Calculated properties

Compound; System; Method; Remark; Result
the sublimation Al2(C7H13N2)2(Me)4(s) → Al2(C7H13N2)2(Me)4(g) (C7H13N2 has SMILES CC(C)[N-]C1=NCCC1); molecular crystal, space group P21/c, 2 formula units per primitive cell; rev-vdW-DF2; "this method missed its lab check on differences between like compounds; this functional's sublimation energies depend on the pseudopotentials"; "ΔE_sub (static, no vibrations) 146.1 kJ/mol; enthalpy of sublimation at 298 K 140.9 kJ/mol; E(unrelaxed isolated molecule) − E(crystal per molecule) 151.5 kJ/mol; energy of the gas-phase optimised molecule relative to the isolated molecule in its crystal conformation -5.4 kJ/mol"
bare monoclinic HfO2(-111); "reaction HfCl3* → HfCl2* + Cl* (further dissociation; following HfCl4 → HfCl3* + Cl*; the grafted Hf is bonded to two O of the surface), 1.31 nm² cell"; r2SCAN+rVV10; -; "Bader partial charge of the reacting oxygen atom at the transition state -1.39 e; Bader partial charge of the reacting chlorine atom at the transition state -0.73 e"
hydroxylated (001) face of monoclinic-phase ZrO₂ bearing 7.5 bridging OH groups per square nanometer; "surface Zr atom (bonded to 6 O, and to Cl of the adsorbate; 1.1 Å below the adsorbate-free surface's top heavy atom) beside the adsorbed product of the step O-H* + HfCl4 → O-HfCl3* + HCl, coverage 0.93 × 10¹⁴ cm⁻²"; PBEsol ΔSCF on r2SCAN+rVV10 geometries; "its lab check passed, but had no case like this; the product may have lower forms; less sure for a transition metal in a compound"; Zr 3d5/2 CLS relative to the substrate component -0.05 eV
H₂S on the 2×1 reconstructed Si(100) surface terminated by one Cl per dimer atom; associative (non-dissociative) adsorption at 0.85 nm⁻²; HSE06-D3//r2SCAN+rVV10; not checked against measurements; electronic adsorption energy ΔE_ads, exothermic negative -0.18 eV